First-principles data

[DFT (LDA)] C₄H₂N₁₀O₇ (Pc), 6 GPa: hole mass (harmonic mean over directions) = 2.788 m_e
[GAM] C₁₀H₂F₄O₂Te (P-1) (remark: doubtful): hole mass (harmonic mean over directions) = 7.200 m_e